SrFe2OS2 (Pmmn)
functional: r2SCAN
rms displacement of Sr along the a axis at 298 K: 0.085 Å
rms displacement u_rms of Sr along [010] at T = 298 K: 0.109 Å
r.m.s. amplitude of thermal vibration of Sr along the c-axis at T = 298 K: 0.104 Å
rms displacement of Fe along the a axis at 298 K: 0.090 Å
rms displacement u_rms of Fe along [010] at T = 298 K: 0.102 Å
r.m.s. amplitude of thermal vibration of Fe along the c-axis at T = 298 K: 0.101 Å

EuCuSeF (P4/nmm)
functional: r2SCAN
r.m.s. amplitude of thermal vibration of F along the c-axis at T = 298 K: 0.111 Å
root-mean-square displacement of fluorine perpendicular to the c axis at 298 K: 0.100 Å